crystal & space group & system & functional & result \\
\hline
CaIr4Ge6 & I-42m & - & r²SCAN & Vzz(Ir) 9.67 ×10²¹ V/m²; EFG asymmetry parameter η at the Ir site 0.17 \\
CaNi2O10P2 & Fddd, orthorhombic & - & r2SCAN+U & Vzz(Ca) -0.66 ×10²¹ V/m²; EFG asymmetry parameter η at the Ca site 0.41; absolute value of the nuclear quadrupole coupling constant of calcium 0.655 MHz; highest Ca NQR frequency 0.138 MHz; Vzz(Ni) 12.3 ×10²¹ V/m²; EFG asymmetry parameter η at the Ni site 0.21 \\
Ir3CaSi2 & Imma, orthorhombic & - & r²SCAN & energy of the lowest plasmon mode 19.66 eV \\
ordered GeTe0.8Se0.2 & I4/mmm, tetragonal & electrons in the conduction band & HSE06 with spin–orbit coupling & thermoelectric power at 600 K and a carrier density of 1e+18 cm⁻³ 88 uV/K \\